Simulation summary

rev-vdW-DF2 predicts that MoBr₄ on Br-precovered Mo(110) (5.3 Br/nm²) (1.12 nm² of surface per periodic cell) (remark: it may split as it lands) has a shortest bond between an Mo atom of the adsorbate and an Mo atom of the surface of 2.32 Å, a shortest Br–Mo bond length between adsorbate and surface of 2.68 Å and a Mo–Br bond distance in the adsorbate of 2.56 Å.